Simulation summary

1. orthorhombic Cu2CdO4 (Fddd, #70): r²SCAN mean atomic volume 12.4 Å3/atom
2. orthorhombic BaMo4As2 (Cmmm, #65): r²SCAN mean atomic volume 20.0 Å3/atom
3. orthorhombic CaAsO2I (Cmcm, #63): r²SCAN mean atomic volume 19.1 Å3/atom
4. rhombohedral SrSn3S4 (R3m, #160): r²SCAN+rVV10 mean atomic volume 26.5 Å3/atom
5. Tl2Cd3Cl8 (R-3m): r²SCAN+rVV10 mean atomic volume 29.2 Å3/atom
6. cubic ZrCu2Cd (Fm-3m, #225): PBE mean atomic volume 16.4 Å3/atom
7. cubic ThRh3B (Pm-3m, #221): r²SCAN+rVV10 mean atomic volume 15.2 Å3/atom
8. monoclinic KBi2CuTe4 (P2/m, #10): r²SCAN mean atomic volume 33.9 Å3/atom
9. monoclinic Sc2HfTe5 (C2/m, #12): r²SCAN+rVV10 mean atomic volume 30.8 Å3/atom
10. cubic Rh3In3Sn4 (Im-3m, #229): r²SCAN mean atomic volume 20.8 Å3/atom
11. monoclinic Pb2GeClF5 (Cm, #8): HSE06+D3 mean atomic volume 16.8 Å3/atom
12. orthorhombic RaNiSi (Cmce, #64): r²SCAN mean atomic volume 25.6 Å3/atom